First-principles data

Compound & Space group & Case & Method & E(ε) − E(0) [meV per atom] & Average in-plane stress (σ$_{xx}$ + σ$_{yy}$)/2 (tensile > 0) [GPa] \\
\hline
Nb$_3$O$_8$Ta & Pmmm & +1.5% (001) biaxial strain & MACE-MPA-0 (machine-learned potential) & 6.711 & 5.634 \\